Computed values

r2SCAN+rVV10 gives Pd_2 on fully CH3-terminated Si(111) (one CH3 on each top Si atom) (unreacted with the surface) (remark: this method missed its lab check; an atom lies within the surface; a lower flat form between the capping groups may have been missed; a much lower form may have been missed; rests on an intact structure that is metastable against reacting with the surface; a lower structure may have been missed; the heaped form may be barely stable, or a saddle) an energy of the heaped or upright form less the flat-lying form of -0.93 eV.

HSE06+D3(BJ)//r2SCAN+rVV10 gives an adsorbed Mo cluster of 4 atoms on alpha-cristobalite SiO2 (101) having 4.9 Si-H sites per nm² (unreacted with the surface) (remark: the same calculation in r2SCAN+rVV10 missed its lab check; rests on an intact structure that is metastable against reacting with the surface; the flat form may be barely stable, or a saddle; the heaped form may be barely stable, or a saddle; the flat form isn't level) an energy of the heaped or upright form less the flat-lying form of -1.02 eV.

r2SCAN+rVV10 predicts that Pd_5 on clean TiN(100) (unreacted with the surface) (remark: this method missed its lab check) has an energy of the heaped or upright form less the flat-lying form of -0.43 eV.